DFT results

1. Si-substituted BAs (F-43m, 1.56% Si occupancy on the As site, 5.7×10²⁰ cm⁻³), without spin-orbit coupling, periodic arrangement of neutral dopant atoms, undoped bulk r2SCAN cell dimensions: TASK on r²SCAN geometries (remark: not checked against measurements) dopant scattering potential for holes (rms matrix element times cell volume, between states 0.57 Å⁻¹ apart and 0.35 eV from the band edge) 27 eV Å³